Formula  Symmetry  System  Method  Result  lab value
BiO$_6$SbSr$_2$  R-3  -  SCAN+rVV10  hole mass (harmonic mean over directions) 1.041 m_e  -
Br$_2$ClInSr  P2$_1$/m  +1.2% biaxial strain in the (001) plane  HSE12s  calculated smallest direct gap 3.696 eV  -
CaTiO$_3$ (calcium titanium oxide)  R-3  -  r²SCAN+D3(BJ)-ATM  static permittivity 17.7  CaTiO3 (Pnma): static permittivity = 160 (ceramic, microwave frequency)
Fe-Co-Ga-Sn compound Fe$_8$Co$_2$GaSn  I4/mmm  -  PBEsol  volume 11.7 Å³ per atom  -